Computed values

GaN, iron-for-gallium substitution paired with a lithium-for-gallium substitution, charge -1, spin 3, about Cs symmetry, nucleus: Ga with 4 N at 1.90 to 1.98 Å, 3.15 Å from the atom with the most spin, mean of 2 alike by PBEsol on HSE06 geometries (remark: a state with opposed spins is lower; not HSE06's ground state; not a gapped ground state in this method) -> ⁶⁹Ga quadrupole coupling constant -13.1 MHz, site spin magnetisation (Voronoi-cell integration) 0.025 electrons